Computed values

## As3Se4, antimony dopant on an arsenic site (site 1 of 2) in a sheet, on 1 of 12 sublattice sites
hybrid DFT (HSE06) results
remark: doubtful
electronic DOS in a window of about ±0.4 eV centered on the Fermi energy: 0.325 states/eV per atom

## (1 0 0)-oriented LaRhPdSi2 surface (#119), thickness t = 4.1 Å
DFT-PBEsol results
work function: 3.93 eV

## (0 1 0)-oriented ReFeP surface (#62), thickness t = 3.7 Å
DFT-PBEsol results
electronic DOS in a window of about ±0.2 eV centered on the Fermi energy: 1.194 states/eV per atom
spin polarization around the Fermi energy: -46.94 %
largest local magnetic moment (spin contribution): 2.294 μB

## Ba2UCoO6 (Fm-3m)
DFT-PBEsol results
remark: doubtful
electronic DOS in a window of about ±0.4 eV centered on the Fermi energy: 0.498 states/eV per atom
spin polarization around the Fermi energy: -63.11 %